DFT results

a wurtzite Al0.67Sc0.33N(0001) capacitor with short-circuited Ir(111) electrodes (8 cation planes thick, ordered alloy with zigzag chains of the rarer cation, fcc Ir strained to fit the film, abrupt single-domain model, polarized from bottom to top, with one N moved from the film's outermost layer into the electrode at the top interface, one per 55 Å², neutral cell, planes counted from the interface that the polarization points away from) was studied in r2SCAN+rVV10 (remark: not checked against measurements), where its ΔE_band relative to EF at cation plane no. 1 (defective − defect-free) equals -0.04 eV, its ΔE_band relative to EF at cation plane no. 2 (defective − defect-free) equals -0.11 eV, its ΔE_band relative to EF at cation plane no. 3 (defective − defect-free) equals -0.17 eV, its ΔE_band relative to EF at cation plane no. 4 (defective − defect-free) equals -0.26 eV, its ΔE_band relative to EF at cation plane no. 5 (defective − defect-free) equals -0.39 eV and its ΔE_band relative to EF at cation plane no. 6 (defective − defect-free) equals -0.40 eV.

Within r2SCAN+rVV10, a wurtzite Al0.67Sc0.33N(0001) capacitor with short-circuited Al(111) electrodes (8 cation planes thick, ordered alloy with zigzag chains of the rarer cation, fcc Al strained to fit the film, abrupt single-domain model, polarized from bottom to top, with one N vacancy in the layer of cation plane 6 from the bottom, one per 55 Å², neutral cell, planes counted from the interface that the polarization points away from) (remark: not checked against measurements; an electrode reconstructed) is found to have a ΔE_band relative to EF at cation plane no. 1 (defective − defect-free) of -0.10 eV, a ΔE_band relative to EF at cation plane no. 2 (defective − defect-free) of -0.22 eV, a ΔE_band relative to EF at cation plane no. 3 (defective − defect-free) of -0.38 eV, a ΔE_band relative to EF at cation plane no. 4 (defective − defect-free) of -0.55 eV, a ΔE_band relative to EF at cation plane no. 5 (defective − defect-free) of -0.70 eV and a ΔE_band relative to EF at cation plane no. 6 (defective − defect-free) of -0.88 eV.

Within r2SCAN+rVV10, a short-circuited IrAl(110)/wurtzite AlN(0001)/IrAl(110) capacitor (8 cation planes thick, CsCl-type IrAl strained to fit the film, abrupt single-domain model, polarized from bottom to top, with one N vacancy in the outermost layer at the top interface, one per 83 Å², neutral cell, planes counted from the interface that the polarization points away from) (remark: not checked against measurements; the electrode is strained by up to 5.8%) is found to have a ΔE_band relative to EF at cation plane no. 1 (defective − defect-free) of -0.02 eV, a ΔE_band relative to EF at cation plane no. 2 (defective − defect-free) of -0.04 eV, a ΔE_band relative to EF at cation plane no. 3 (defective − defect-free) of -0.06 eV, a ΔE_band relative to EF at cation plane no. 4 (defective − defect-free) of -0.09 eV, a ΔE_band relative to EF at cation plane no. 5 (defective − defect-free) of -0.11 eV and a ΔE_band relative to EF at cation plane no. 6 (defective − defect-free) of -0.14 eV.

Within r2SCAN+rVV10, a shorted FeCAP made of (001)-oriented Pca21 Hf0.5Zr0.5O2 and Ti(0001) electrodes (8 cation planes thick, ordered alloy, hcp Ti strained to fit the film, abrupt single-domain model, polarization counted from cubic fluorite, polarized from bottom to top, with one O moved from the film's outermost layer into the electrode at the top interface, one per 79 Å², neutral cell, planes counted from the interface that the polarization points away from) (remark: not checked against measurements; the film became distorted at an interface) is found to have a ΔE_band relative to EF at cation plane no. 1 (defective − defect-free) of 0.02 eV, a ΔE_band relative to EF at cation plane no. 2 (defective − defect-free) of 0.06 eV, a ΔE_band relative to EF at cation plane no. 3 (defective − defect-free) of 0.09 eV, a ΔE_band relative to EF at cation plane no. 4 (defective − defect-free) of 0.12 eV, a ΔE_band relative to EF at cation plane no. 5 (defective − defect-free) of 0.14 eV and a ΔE_band relative to EF at cation plane no. 6 (defective − defect-free) of 0.16 eV.